First-principles data

francium potassium fluoride FrKF2 [R-3m, #166] / PET-MAD-S 1.6 (machine-learned potential) / lowest zone-center optical phonon frequency (negative if imaginary) 49.41 1/cm
barium strontium platinum bromide BaSrPtBr [P21/m, #11] / HSEsol / lowest zone-center optical phonon frequency (negative if imaginary) 48.15 1/cm
hcp gold [P63/mmc, #194], +1% [11-20] uniaxial strain / LDA / lowest zone-center optical phonon frequency (negative if imaginary) 37.70 1/cm
B2NAs [P-4m2, #115] / GGA-PBEsol / lowest zone-center optical phonon frequency (negative if imaginary) 305.7 1/cm
molybdenum chloride MoCl6 [P-31m, #162], 2 GPa / LDA / lowest zone-center optical phonon frequency (negative if imaginary) 100.5 1/cm
In3Al3P5As [Cm] / PET-OMat-S (machine-learned potential) / lowest zone-center optical phonon frequency (negative if imaginary) 56.96 1/cm
Zr2P2S [I4/mmm, #139] / PET-MAD-S 1.6 (machine-learned potential) / lowest zone-center optical phonon frequency (negative if imaginary) 77.04 1/cm
NbAsS [Immm], -1.5% uniaxial strain along [001] / GGA-PBEsol / lowest zone-center optical phonon frequency (negative if imaginary) -64.53 1/cm
TaPd intermetallic [P4/nmm, #129], biaxially strained by -3% in the (001) plane / r²SCAN / lowest zone-center optical phonon frequency (negative if imaginary) 131.1 1/cm
Ag2LiSbS4 [I-4, #82] / LDA / lowest zone-center optical phonon frequency (negative if imaginary) 12.13 1/cm
GaNbO4 [P2/c] / vdW-DF2 / lowest zone-center optical phonon frequency (negative if imaginary) 125.5 1/cm
barium dioxide (BaO2) [Cmcm, #63], -3.6% [010] uniaxial strain, lateral dimensions fixed / GAM (remark: doubtful: it relaxed to a cell whose proportions differ from the given one's by over 8%) / lowest zone-center optical phonon frequency (negative if imaginary) 90.82 1/cm / average electronic part of the relative permittivity 3.065 / polarization-averaged long-wavelength refractive index 1.751; vs expt.: unstrained BaO2 (I4/mmm): refractive index 1.85 (at 589 nm, greatest principal value)